[BEEF-vdW, with its ensemble's spread] hexagonal LaBr3: heat of formation = -2.05 eV atom⁻¹; vs measured: formation enthalpy = -218.7 kcal/mol
[r2SCAN meta-GGA] tetragonal Sn3NaK3Se8 (space group No. 125): cohesive energy = 3.17 eV atom⁻¹
[r2SCAN+rVV10 with independent particles and HSE06's gap, at 589 nm] orthorhombic CuGeO3, geometry: r2SCAN-rVV10: refractive index = 1.94, linear birefringence = 0.182
[HSE06 hybrid DFT] calcite-type VBO3, lattice parameters and atomic positions from r2SCAN+U: calculated E_gap = 2.85 eV